At the DFT-r2SCAN level, intermetallic CrRh₆In₅ (Cmmm, orthorhombic) shows a mean Bader atomic volume of chromium of 11.2 Å³, a mean Bader atomic volume of rhodium of 18.0 Å³ and a mean Bader atomic volume of indium of 14.7 Å³. At the DFT-r2SCAN level, the lanthanum manganese arsenide LaMnAs₂ (P4/nmm, tetragonal) shows a mean Bader atomic volume of lanthanum of 21.9 Å³, a mean Bader atomic volume of manganese of 13.9 Å³ and a mean Bader atomic volume of arsenic of 26.2 Å³. At the DFT-r2SCAN level, the scandium molybdenum carbide Sc₃MoC₃ (Cmcm, orthorhombic) shows a mean Bader atomic volume of scandium of 10.1 Å³, a mean Bader atomic volume of molybdenum of 20.4 Å³ and a mean Bader atomic volume of carbon of 15.8 Å³. According to DFT-r2SCAN, YNi2Al (Pmma) has a mean Bader atomic volume of yttrium of 15.5 Å³, a mean Bader atomic volume of nickel of 16.4 Å³ and a mean Bader atomic volume of aluminum of 16.8 Å³. According to r²SCAN+rVV10, C₈H₃F₂NO (P2₁2₁2₁, orthorhombic) has a mean Bader atomic volume of carbon of 9.1 Å³, a mean Bader atomic volume of hydrogen of 5.3 Å³, a mean Bader atomic volume of oxygen of 17.7 Å³, a mean Bader atomic volume of nitrogen of 22.3 Å³ and a mean Bader atomic volume of fluorine of 14.9 Å³. At the DFT-r2SCAN level, intermetallic Sr₃Mg₂In₃ (Cmcm, orthorhombic) shows a mean Bader atomic volume of strontium of 23.5 Å³, a mean Bader atomic volume of magnesium of 13.2 Å³ and a mean Bader atomic volume of indium of 53.5 Å³. At the DFT-r2SCAN level, Ca2ScAlO (P4/mmm) shows a mean Bader atomic volume of calcium of 13.8 Å³, a mean Bader atomic volume of scandium of 15.2 Å³, a mean Bader atomic volume of aluminum of 43.8 Å³ and a mean Bader atomic volume of oxygen of 14.4 Å³. At the DFT-r2SCAN level, intermetallic Ti₂Co₂CuAl₅ (P4/mbm, tetragonal) shows a mean Bader atomic volume of titanium of 11.0 Å³, a mean Bader atomic volume of cobalt of 24.0 Å³, a mean Bader atomic volume of copper of 16.9 Å³ and a mean Bader atomic volume of aluminum of 10.7 Å³.